First-principles data

compound & space group & case & method & remark & result \\
\hline
NiTa2O6 & P42/mnm & Zn substituting for Ta, 1 in 8 & HSE06 hybrid DFT & - & computed highest occupied to lowest unoccupied eigenvalue gap 0.602 eV; net spin magnetic moment per cell 5 μB; maximum spin magnetic moment on a single atom 1.714 μB \\
Ga6PSb5 & P3m1 & Si substituting for Sb (site 4 of 5), 1 in 15 & SOGGA & - & computed highest occupied to lowest unoccupied eigenvalue gap 0.000 eV \\
Al3 Ga1 P1 Sb3 & Amm2 & Se incorporated on the P sublattice, 16.7% Se doping & DFT-LDA & - & computed highest occupied to lowest unoccupied eigenvalue gap 0.000 eV \\
n = 2 Ruddlesden–Popper Sr$_{3}$Ti$_{2}$O$_{7}$ & - & Sb incorporated on the Ti sublattice, 1 out of 8 & ωB97X & - & computed highest occupied to lowest unoccupied eigenvalue gap 0.000 eV \\
Au5 O2 Rb7 & Immm & neutral Au vacancy (10-fold site), periodic cell with 28 atoms & GAM & doubtful: a label or description may not fit the structure that was computed & computed highest occupied to lowest unoccupied eigenvalue gap 0.000 eV \\
Al1 In5 P5 Sb1 & P3m1 & neutral antisite P on the In sublattice (site 1 of 5), periodic cell with 48 atoms & r2SCAN meta-GGA & - & computed highest occupied to lowest unoccupied eigenvalue gap 0.000 eV \\
Al1 Ba1 O6 Ti2 & Cm & neutral H in an interstitial position, periodic cell with 30 atoms & HSE06 hybrid DFT & doubtful: the run may have ended in a false, metastable or unconverged electronic or spin state & computed highest occupied to lowest unoccupied eigenvalue gap 0.000 eV; maximum spin magnetic moment on a single atom 0.656 μB \\
CsSrBiBr6 & P312 & neutral Br vacancy, 27-atom cell & DD-r2SCANH & - & computed highest occupied to lowest unoccupied eigenvalue gap 3.608 eV; net spin magnetic moment per cell 1 μB; maximum spin magnetic moment on a single atom 0.454 μB \\
Al1 Ga3 P2 Sb2 & Pmm2 & Hg incorporated on the Ga sublattice (site 2 of 3), 16.7% Hg doping & vdW-DF-cx & - & computed highest occupied to lowest unoccupied eigenvalue gap 0.000 eV \\
ordered Sn$_{0.125}$Ge$_{0.75}$Si$_{0.125}$ & Amm2 & neutral antisite Si on the Ge sublattice (site 2 of 4), periodic cell with 32 atoms & DFT-LDA & - & computed highest occupied to lowest unoccupied eigenvalue gap 0.000 eV \\
Ca2 Hg1 Sn1 & Fm$\bar{3}$m & Ag incorporated on the Hg sublattice, 1 out of 8 & HSE06 hybrid DFT & - & computed highest occupied to lowest unoccupied eigenvalue gap 0.000 eV \\
O3 Pb1 Zr1 & Imma & Cu incorporated on the Pb sublattice, 1 out of 8 & LC-ωPBE & - & computed highest occupied to lowest unoccupied eigenvalue gap 5.496 eV; net spin magnetic moment per cell 1 μB; maximum spin magnetic moment on a single atom 0.768 μB \\
Ga5 In2 P3 Sb4 & Cm & N incorporated on the P sublattice (next to 4 In), 1 out of 9 & HSE12s & - & computed highest occupied to lowest unoccupied eigenvalue gap 0.000 eV \\
S3 Sn2 Tl2 & C2/c & In incorporated on the Sn sublattice, 1 out of 8 & GGA-PBEsol & - & computed highest occupied to lowest unoccupied eigenvalue gap 0.000 eV \\
Al3 P2 Sb1 & Imm2 & neutral Al vacancy (next to 2 P and 2 Sb), periodic cell with 54 atoms & AM05 & - & computed highest occupied to lowest unoccupied eigenvalue gap 0.000 eV \\
Al1 As1 Ga5 Sb5 & Pm & - & DFT-LDA & - & computed highest occupied to lowest unoccupied eigenvalue gap 0.019 eV \\